cubic Li3Sb
functional: evGW0@PBEsol
calculated E_gap: 1.36 eV
measured: band gap 1.25 eV (β)

monoclinic CsLiMgTe2 [No. 12]
functional: r2SCAN+rVV10
formation energy from the elements: -1.24 eV atom⁻¹

cubic TaRuCoZn [No. 216]
functional: DFT (PBEsol)
D(E) averaged from about 0.2 eV below to about 0.2 eV above E_F: 0.159 states/eV per atom
Fermi-surface average of v_F: 3.589 10⁵ m/s
G_H: 100.6 GPa
modulus of elasticity (Hill average): 264.9 GPa
elastic modulus C11: 344.9 GPa
elastic modulus C12: 189.1 GPa

tetragonal Zr3Au2Ga [No. 123]
functional: PET-OMat-S (machine-learned potential)
remark: without LO-TO splitting
highest phonon wavenumber at q = 0 (without LO–TO splitting): 206 cm⁻¹

monoclinic Hg2WO4 [No. 15]
functional: hybrid DFT (HSE06)
formation energy from the elements: -1.36 eV atom⁻¹
measured: Hg2WO4 (phase not stated): formation enthalpy -958 kJ/mol, or -1.42 eV/atom (298 K)

Cd3Hg3Se5Te [P3m1], -1.5% biaxial strain in the (10-10) plane, other dimensions held
functional: DFT (r2SCAN)
lowest optical phonon frequency at Γ (imaginary shown as negative): 13.98 cm⁻¹

orthorhombic KNa2CaH5 [No. 71]
functional: PET-OMat-S (machine-learned potential)
volume: 17.5 Å^3/atom

rhombohedral Ti2Co3Cu [No. 166]
functional: DFT (r2SCAN)
remark: doubtful
spin polarisation in the vicinity of the Fermi level: -29.06 %
maximum local spin moment: 1.603 μ_B